DFT results

PET-MAD-S 1.6 (machine-learned potential) predicts that Sr2AgAs (Fm-3m) (remark: without LO-TO splitting) has a highest zone-center phonon of 119 cm⁻¹.
PBEsol gives SrLaAg₂P₂ (P-3m1) (remark: without LO-TO splitting) a highest zone-center phonon of 276 cm⁻¹.